Simulation summary

[DFT (r2SCAN)] LuAl3O6 [C2/c]: formation energy from the elements = -3.4 eV atom⁻¹
[DFT (r2SCAN)] Ga₃Ca₃As₄ [P3̄m1, trigonal]: formation energy from the elements = -0.7 eV atom⁻¹
[r²SCAN+rVV10] WCuNO₆ [P1̄, triclinic]: formation energy from the elements = -1.3 eV atom⁻¹
[DFT (r2SCAN)] HfAg₂CaO₄ [Pbcm, orthorhombic]: formation energy from the elements = -2.3 eV atom⁻¹
[r²SCAN+rVV10] Ge₂TaSe₄ [P3m1, trigonal]: formation energy from the elements = -0.5 eV atom⁻¹
[DFT (r2SCAN)] Ga₃Y₂ [Immm, orthorhombic]: formation energy from the elements = -0.7 eV atom⁻¹
[DFT (r2SCAN)] CuRbC₂ [P4/mmm, tetragonal]: formation energy from the elements = 0.2 eV atom⁻¹
[r²SCAN+rVV10] IrPtBr₇ [C2/m, monoclinic]: formation energy from the elements = -0.3 eV atom⁻¹
[r²SCAN+rVV10] Au₂PbO₅ [P1̄, triclinic]: formation energy from the elements = -0.4 eV atom⁻¹
[DFT (PBEsol)] Ni₉Ge [P4/mmm, tetragonal]: formation energy from the elements = 0.0 eV atom⁻¹
[r²SCAN+U] Cr₆Al₁₃Li₉O₃₀ [P2/m, monoclinic]: formation energy from the elements = -2.8 eV atom⁻¹
[r²SCAN+rVV10] GaPdF₇ [C222₁, orthorhombic]: formation energy from the elements = -2.0 eV atom⁻¹
[r²SCAN+rVV10] Bi₂S₃ [R3̄m, rhombohedral], non-spin-polarized: formation energy from the elements = -0.4 eV atom⁻¹; vs expt.: Bi2S3 (bismuthinite, Pnma): formation enthalpy -143.1 kJ/mol, or -0.2966 eV/atom
[r²SCANh] CdTeO₂F₂ [I4₁md, tetragonal]: formation energy from the elements = -1.7 eV atom⁻¹
[DFT (r2SCAN)] Mo₃HfO₆ [R3̄, rhombohedral]: formation energy from the elements = -2.3 eV atom⁻¹
[DFT (r2SCAN)] Cr₄AlLiS₈ [F4̄3m, cubic]: formation energy from the elements = -1.2 eV atom⁻¹